Computed values

amorphous SiO2 slab terminated with OH at an areal density of 4.1 nm⁻², etch step (*O)SiF3 + CH2F2(g) → *OCH2F + SiF4(g) (CH2F2 breaking the last Si-O back bond; once the site has reacted with 2 HF), at the silicon atom originally bound to fluorine at 1.56, 1.57 and 1.57 Å and to oxygen at 1.60 Å, with the 1.60 Å bond being cleaved, 1.45 nm² slab model
functional: HSE06-D3(BJ)//r²SCAN+rVV10 with a CCSD(T) cluster correction
remark: not checked against measurements; a better way to the gas may need less; one patch of a glass that a learned potential made; one site of one small amorphous model; the surface is metastable, as it has a lower form
desorption energy of the gas-phase product: 0.33 eV

Ru(0001) with 1.0×10¹⁴ F/cm² on its terrace, etch step *RuF3 + *F → RuF4(g) (the Ru is an adatom, and takes F from the terrace), A = 1.01 nm² per surface cell
functional: RPBE//r²SCAN+rVV10
remark: not checked against measurements; a structure isn't fully relaxed; the open-shell product is less sure
product desorption energy: 2.42 eV
E_des (from the most stable adsorbed form found): 2.27 eV

clean TiO2-terminated (001) surface of tetragonal SrTiO3, etch step *OH + *OH → *O + H2O(g) (H2O forming from OH and a neighbouring OH; once the site has reacted with 2 HF), A = 1.21 nm² per surface cell
functional: ωB97M-V//r²SCAN+rVV10
remark: not checked against measurements
product desorption energy: 0.53 eV

Co(0001) with 4.8×10¹⁴ F/cm² on its terrace, etch step *CoF + *F → CoF2(g) (the Co is an adatom, and takes F from the terrace), A = 0.84 nm² per surface cell
functional: RPBE//r²SCAN+rVV10
remark: not checked against measurements; the open-shell product is less sure
product desorption energy: 1.63 eV

LaF3 surface with (0001) orientation, ligand transfer F* + SiHCl(CH3)2 → Cl* + SiHF(CH3)2, which hands Cl to a top La atom (originally bonded to 9 F), A = 1.33 nm² per surface cell
functional: ωB97M-V//r²SCAN+rVV10
remark: not checked against measurements; includes a rearrangement after desorption
product desorption energy: -0.24 eV

otherwise clean Si(001)-2×1 with one C atom replacing the atom at the nearest equivalent top site not bonded to the site, reaction H* + H* → H2(g) (recombinative desorption) at neighbouring atoms of two dimers in one row (Si-H and Si-H), lateral cell area of 2.36 nm²
functional: rev-vdW-DF2//r²SCAN+rVV10
remark: not checked against measurements; a bare dimer is flat rather than buckled in some state; a state with two lone dangling bonds may have a lower, spin-polarized form; includes a rearrangement after desorption
desorption energy of the gaseous product: -0.36 eV

chlorinated m-HfO2(-111) with 2.3 terminal and 6.9 bridging Cl per nm², etch step *HfCl2 + *O + HF(g) + H2O(g) → *HfCl2-F + *O-H + H2O(g) (HF splitting its H-F bond over HfCl2 and O, with H2O as the proton's relay), at a site where one Hf atom starts bonded to O at 1.98, O at 2.03, O at 2.06, O at 2.17, O at 2.31, Cl at 2.42, Cl at 2.73 Å, 1.31 nm² cell
functional: ωB97M-V//r²SCAN+rVV10
remark: not checked against measurements; a better way to the gas may need less; includes the strain of a crowded layer
product desorption energy: 0.75 eV

otherwise hydrogen-covered Al0.25Ga0.75N(0001) surface, reaction NH3(g) + CH3* → NH2* + CH4(g) (exchange with a surface group; the molecule's H atom bonds to the surface group's C atom, and the rest of the molecule stays on the surface) at a surface Ga atom, 0.75 ML H coverage, H on an adjacent Ga, 1.04 nm² surface cell
functional: RPBE//r²SCAN+rVV10
remark: not checked against measurements; includes a rearrangement after desorption; one random arrangement of the alloy
desorption energy of the gaseous product: -0.62 eV

(100)-oriented Si0.5Ge0.5 with a 2×1 surface whose dimer atoms each carry one Cl, etch step (*Ge)SiCl3 + *Ge-Cl → *Ge-*Ge + SiCl4(g), where the two that stay were already bonded before the step (SiCl4 leaving, with a neighbour's Cl; once the site has reacted with 2 HCl), at the silicon atom originally bound to chlorine at 2.03, 2.03 and 2.04 Å and to germanium at 2.43 Å, with the 2.43 Å bond being cleaved, 1.22 nm² slab model
functional: r²SCAN+rVV10
remark: this method missed its lab check on desorption; a better way to the gas may need less; includes the strain of a crowded layer; may include the relief of strain in an etched pit; one random arrangement of the alloy
desorption energy of the gas-phase product: 0.51 eV

otherwise clean Si(001)-2×1, reaction H* + H* → H2(g) (recombinative desorption) at neighbouring atoms of two dimers in one row (Si-H and Si-H), 2.36 nm² cell
functional: RPBE//r²SCAN+rVV10
remark: not checked against measurements; a bare dimer is flat rather than buckled in some state; includes a rearrangement after desorption; the reference surface relaxed to a lower form
desorption energy of the gaseous product: -0.53 eV

Ir(111) with 1.0 Cl per nm² on its terrace, etch step *Ir + *Cl → IrCl(g) (the Ir is an adatom, and takes Cl from the terrace), 1.02 nm² cell
functional: rev-vdW-DF2//r²SCAN+rVV10
remark: not checked against measurements; the open-shell product is less sure
product desorption energy: 5.25 eV
E_des (from the most stable adsorbed form found): 5.91 eV

Si(001)-(2×1):H with a single P atom directly beneath the reaction site, reaction H* + H* → H2(g) (recombinative desorption) at neighbouring atoms of two dimers in one row (Si-H and Si-H), lateral cell area of 2.36 nm²
functional: HSE06-D3(BJ)//r²SCAN+rVV10
remark: not checked against measurements
desorption energy of the gaseous product: 0.07 eV